First-principles data

Within SOGGA, ZrHf3C4 (Cmmm) is found to have a volume of 12 Å³/atom.
Within DFT (r2SCAN), BaF4Pb (P4/mmm) is found to have a calculated band gap of 4.4 eV.
Within SG4, In3O8ScZn2 (R-3m) is found to have a volume of 13 Å³/atom.
Within hybrid DFT (HSE06), Zr3Ir2PdAl3 (P-62m) is found to have a formation energy of -1.0 eV/atom.